With DFT-r2SCAN, we obtain for PtPd2NaSi2 (Imm2, orthorhombic) a free-carrier plasma energy without interband screening of 3.29 eV, an unscreened plasma energy (minimum over polarisation directions) of 3.19 eV, a lowest plasmon energy of 16.79 eV, a plasmonic quality factor −ε_1/ε_2 at 633 nm of 0.27, an absorptance averaged over the solar spectrum in the opaque limit of 46 % and a luminous transmittance of a 10 nm thick film of 33 %.
With DFT-r2SCAN, we obtain for Ir4MnTi5 (P4/mmm, tetragonal) a free-carrier plasma energy without interband screening of 3.52 eV, an unscreened plasma energy (minimum over polarisation directions) of 2.40 eV, a lowest plasmon energy of 12.90 eV, an absorptance averaged over the solar spectrum in the opaque limit of 42 %, a luminous transmittance of a 10 nm thick film of 14 % and a hyperbolic bandwidth of 0.00 eV.
With DFT-r2SCAN, we obtain for SnPd2Y (P21/m, monoclinic) a free-carrier plasma energy without interband screening of 4.55 eV, an unscreened plasma energy (minimum over polarisation directions) of 4.19 eV, a lowest plasmon energy of 12.79 eV, a plasmonic quality factor −ε_1/ε_2 at 633 nm of 0.48, an absorptance averaged over the solar spectrum in the opaque limit of 44 % and a luminous transmittance of a 10 nm thick film of 46 %.
With DFT-r2SCAN, we obtain for Ir6SrSiSb3 (P-6m2, hexagonal) a free-carrier plasma energy without interband screening of 2.99 eV, an unscreened plasma energy (minimum over polarisation directions) of 2.87 eV, a lowest plasmon energy of 19.22 eV, an absorptance averaged over the solar spectrum in the opaque limit of 50 %, a luminous transmittance of a 10 nm thick film of 22 % and a hyperbolic bandwidth of 0.00 eV.
With DFT-r2SCAN, we obtain for PdLa3 (Pnma, orthorhombic) a free-carrier plasma energy without interband screening of 2.05 eV, an unscreened plasma energy (minimum over polarisation directions) of 1.92 eV, a lowest plasmon energy of 10.64 eV, a plasmonic quality factor −ε_1/ε_2 at 633 nm of 0.74, an absorptance averaged over the solar spectrum in the opaque limit of 33 % and a luminous transmittance of a 10 nm thick film of 30 %.
With DFT-r2SCAN, we obtain for Cu6BaP2 (P4/mmm, tetragonal) a free-carrier plasma energy without interband screening of 4.50 eV, an unscreened plasma energy (minimum over polarisation directions) of 3.82 eV, a lowest plasmon energy of 12.77 eV, an absorptance averaged over the solar spectrum in the opaque limit of 50 %, a luminous transmittance of a 10 nm thick film of 37 % and a hyperbolic bandwidth of 0.00 eV.
Calculations on Rh2FeTa (P4/mmm, tetragonal) with DFT-r2SCAN yield a free-carrier plasma energy without interband screening of 4.82 eV, an unscreened plasma energy (minimum over polarisation directions) of 4.61 eV, a lowest plasmon energy of 10.49 eV, an absorptance averaged over the solar spectrum in the opaque limit of 42 %, a luminous transmittance of a 10 nm thick film of 10 % and a hyperbolic bandwidth of 0.00 eV.
With DFT-r2SCAN, we obtain for BaPt2SbAs (P21/m) a free-carrier plasma energy without interband screening of 4.13 eV, an unscreened plasma energy (minimum over polarisation directions) of 2.04 eV, a lowest plasmon energy of 12.49 eV, a plasmonic quality factor −ε_1/ε_2 at 633 nm of 0.40, an absorptance averaged over the solar spectrum in the opaque limit of 45 % and a luminous transmittance of a 10 nm thick film of 42 %.
Calculations on AlYB4 (Cmmm, orthorhombic) with DFT-r2SCAN yield a free-carrier plasma energy without interband screening of 4.30 eV, an unscreened plasma energy (minimum over polarisation directions) of 3.08 eV, a lowest plasmon energy of 18.95 eV, an absorptance averaged over the solar spectrum in the opaque limit of 46 %, a luminous transmittance of a 10 nm thick film of 39 % and a hyperbolic bandwidth of 0.00 eV.
With DFT-r2SCAN, we obtain for PtRuFeNb (Pmmm, orthorhombic) a free-carrier plasma energy without interband screening of 4.91 eV, an unscreened plasma energy (minimum over polarisation directions) of 4.84 eV, a lowest plasmon energy of 12.89 eV, an absorptance averaged over the solar spectrum in the opaque limit of 38 %, a luminous transmittance of a 10 nm thick film of 9 % and a hyperbolic bandwidth of 0.00 eV.
Calculations on IrZrAs (Imm2, orthorhombic) with DFT-r2SCAN yield a free-carrier plasma energy without interband screening of 3.56 eV, an unscreened plasma energy (minimum over polarisation directions) of 3.26 eV, a lowest plasmon energy of 20.68 eV, an absorptance averaged over the solar spectrum in the opaque limit of 49 %, a luminous transmittance of a 10 nm thick film of 26 % and a hyperbolic bandwidth of 0.00 eV.
With DFT-r2SCAN, we obtain for Sn2Au4MgBa (R-3m, rhombohedral) a free-carrier plasma energy without interband screening of 4.27 eV, an unscreened plasma energy (minimum over polarisation directions) of 2.49 eV, a lowest plasmon energy of 10.94 eV, a plasmonic quality factor −ε_1/ε_2 at 633 nm of 0.43, an absorptance averaged over the solar spectrum in the opaque limit of 33 % and a luminous transmittance of a 10 nm thick film of 26 %.
Calculations on Sn2Zn3CuPt (P63/mmc, hexagonal) with DFT-r2SCAN yield a free-carrier plasma energy without interband screening of 5.63 eV, an unscreened plasma energy (minimum over polarisation directions) of 4.38 eV, a lowest plasmon energy of 13.77 eV, a plasmonic quality factor −ε_1/ε_2 at 633 nm of 0.42, an absorptance averaged over the solar spectrum in the opaque limit of 32 % and a luminous transmittance of a 10 nm thick film of 15 %.
Calculations on PdSrSb (I41md, tetragonal) with r2SCAN+rVV10 yield a free-carrier plasma energy without interband screening of 3.73 eV, an unscreened plasma energy (minimum over polarisation directions) of 3.47 eV, a lowest plasmon energy of 12.30 eV, a plasmonic quality factor −ε_1/ε_2 at 633 nm of 0.14, an absorptance averaged over the solar spectrum in the opaque limit of 53 % and a luminous transmittance of a 10 nm thick film of 52 %.
Calculations on Pt2Te2Se (R-3m, rhombohedral) with r2SCAN+rVV10 yield a free-carrier plasma energy without interband screening of 3.44 eV, an unscreened plasma energy (minimum over polarisation directions) of 2.29 eV, a lowest plasmon energy of 19.79 eV, a plasmonic quality factor −ε_1/ε_2 at 633 nm of 0.38, an absorptance averaged over the solar spectrum in the opaque limit of 37 % and a luminous transmittance of a 10 nm thick film of 23 %.
Calculations on PtMgCa (Pnma, orthorhombic) with DFT-r2SCAN yield a free-carrier plasma energy without interband screening of 4.33 eV, an unscreened plasma energy (minimum over polarisation directions) of 4.17 eV, a lowest plasmon energy of 9.04 eV, a plasmonic quality factor −ε_1/ε_2 at 633 nm of 0.40, an absorptance averaged over the solar spectrum in the opaque limit of 38 % and a luminous transmittance of a 10 nm thick film of 30 %.
Calculations on PdRu3Hf4 (Pmmm, orthorhombic) with DFT-r2SCAN yield a free-carrier plasma energy without interband screening of 4.64 eV, an unscreened plasma energy (minimum over polarisation directions) of 4.36 eV, a lowest plasmon energy of 12.39 eV, an absorptance averaged over the solar spectrum in the opaque limit of 45 %, a luminous transmittance of a 10 nm thick film of 29 % and a hyperbolic bandwidth of 0.00 eV.
With DFT-r2SCAN, we obtain for Ir3YB2 (P6/mmm, hexagonal) a free-carrier plasma energy without interband screening of 4.40 eV, an unscreened plasma energy (minimum over polarisation directions) of 3.33 eV, a lowest plasmon energy of 10.52 eV, an absorptance averaged over the solar spectrum in the opaque limit of 44 %, a luminous transmittance of a 10 nm thick film of 22 % and a hyperbolic bandwidth of 0.00 eV.
Calculations on WTa3Ca3N8 (R-3m, rhombohedral) with DFT-r2SCAN yield a free-carrier plasma energy without interband screening of 3.92 eV, an unscreened plasma energy (minimum over polarisation directions) of 2.64 eV, a lowest plasmon energy of 14.18 eV, an absorptance averaged over the solar spectrum in the opaque limit of 59 %, a luminous transmittance of a 10 nm thick film of 61 % and a hyperbolic bandwidth of 0.16 eV.
Calculations on Pb3U (Pm-3m, cubic) with DFT-r2SCAN yield a free-carrier plasma energy without interband screening of 5.38 eV, a lowest plasmon energy of 12.95 eV, a plasmonic quality factor −ε_1/ε_2 at 633 nm of 0.68, an absorptance averaged over the solar spectrum in the opaque limit of 28 %, a luminous transmittance of a 10 nm thick film of 21 % and a ⟨ε_2^inter⟩ (800–2500 nm) of 54.
With DFT-r2SCAN, we obtain for AlRuLa (Pnma, orthorhombic) a free-carrier plasma energy without interband screening of 3.59 eV, an unscreened plasma energy (minimum over polarisation directions) of 3.04 eV, a lowest plasmon energy of 13.93 eV, a plasmonic quality factor −ε_1/ε_2 at 633 nm of 0.10, an absorptance averaged over the solar spectrum in the opaque limit of 39 % and a luminous transmittance of a 10 nm thick film of 19 %.
With DFT-r2SCAN, we obtain for Pt2PdY4 (R-3m, rhombohedral) a free-carrier plasma energy without interband screening of 3.96 eV, an unscreened plasma energy (minimum over polarisation directions) of 3.70 eV, a lowest plasmon energy of 11.89 eV, a plasmonic quality factor −ε_1/ε_2 at 633 nm of 0.61, an absorptance averaged over the solar spectrum in the opaque limit of 44 % and a luminous transmittance of a 10 nm thick film of 48 %.
Calculations on Cu3S2 (Cm, monoclinic) with DFT-r2SCAN yield a free-carrier plasma energy without interband screening of 3.37 eV, an unscreened plasma energy (minimum over polarisation directions) of 2.55 eV, a lowest plasmon energy of 1.70 eV, an optical transparency window width ΔE above the plasmon of 0.03 eV, an absorptance averaged over the solar spectrum in the opaque limit of 61 % and a luminous transmittance of a 10 nm thick film of 77 %.
Calculations on Ni2YSi3 (I4/mmm, tetragonal) with DFT-r2SCAN yield a free-carrier plasma energy without interband screening of 4.29 eV, an unscreened plasma energy (minimum over polarisation directions) of 3.21 eV, a lowest plasmon energy of 17.72 eV, a plasmonic quality factor −ε_1/ε_2 at 633 nm of 0.16, an absorptance averaged over the solar spectrum in the opaque limit of 45 % and a luminous transmittance of a 10 nm thick film of 38 %.